| formula | symmetry | method | result |
|---|---|---|---|
| CdTe | P6422 | r²SCAN | band edge's slope at 300 K (valence edge at a fixed lattice) 0.04 meV/K; band edge's zero point shift (valence edge at a fixed lattice) 16 meV; band edge's shift at 300 K (valence edge at a fixed lattice) 24 meV |
| Mg3MoN4 (magnesium molybdenum nitride) | #31 | r²SCAN | band edge's slope at 300 K (valence edge at a fixed lattice) 0.31 meV/K; band edge's zero point shift (valence edge at a fixed lattice) 186 meV; band edge's shift at 300 K (valence edge at a fixed lattice) 238 meV |
| pyrochlore Sc2Si2O7 | - | r²SCAN | band edge's slope at 300 K (valence edge at a fixed lattice) 0.18 meV/K; band edge's zero point shift (valence edge at a fixed lattice) 335 meV; band edge's shift at 300 K (valence edge at a fixed lattice) 342 meV |
| BaYCuS3 (barium yttrium copper sulfide) | #63 | r²SCAN | band edge's slope at 300 K (conduction edge at a fixed lattice) -0.14 meV/K; band edge's zero point shift (conduction edge at a fixed lattice) -53 meV; band edge's shift at 300 K (conduction edge at a fixed lattice) -80 meV |
| altaite (PbTe) | - | r²SCAN | band edge's slope at 300 K (valence edge at a fixed lattice) -0.03 meV/K; band edge's zero point shift (valence edge at a fixed lattice) 7 meV; band edge's shift at 300 K (valence edge at a fixed lattice) -1 meV |
| Y6MoO12 (yttrium molybdenum oxide) | #148 | r²SCAN | band edge's slope at 300 K (valence edge at a fixed lattice) 0.60 meV/K; band edge's zero point shift (valence edge at a fixed lattice) 346 meV; band edge's shift at 300 K (valence edge at a fixed lattice) 455 meV |
| Sc6WO12 (scandium tungsten oxide) | #148 | r²SCAN | band edge's slope at 300 K (conduction edge at a fixed lattice) -0.35 meV/K; band edge's zero point shift (conduction edge at a fixed lattice) -504 meV; band edge's shift at 300 K (conduction edge at a fixed lattice) -561 meV |
| Ta3N5 | Cmcm | r²SCAN | band edge's slope at 300 K (valence edge at a fixed lattice) 0.06 meV/K; band edge's zero point shift (valence edge at a fixed lattice) 83 meV; band edge's shift at 300 K (valence edge at a fixed lattice) 90 meV |